Within r2SCAN, MoZrS4 in #65 (under 1 GPa pressure) is found to have a density of states within about 0.2 eV of the Fermi level of 0.747 states/eV per atom.
Within SevenNet-0+D3(BJ) (machine-learned potential), RbLuSe2 in R-3m (-3% uniaxial strain along [0001]) (remark: without LO-TO splitting) is found to have a highest zone-center phonon frequency of 167 cm-1.
Within PET-OMat-S (machine-learned potential), K5AgS3 in P-62m (+0.5% biaxial strain in the (0001) plane) is found to have an energy relative to the unstrained cell of 0.296 meV/atom and a mean in-plane stress, positive in tension of 0.271 GPa.
Within WC, Mn2CoNi in P4/mmm is found to have a density of states within about 0.2 eV of the Fermi level of 0.823 states/eV per atom, a mean Fermi velocity of 2.467 10⁵ m/s, a spin polarisation near the Fermi level of 47.55 % and a largest spin moment on one atom of 3.176 μB.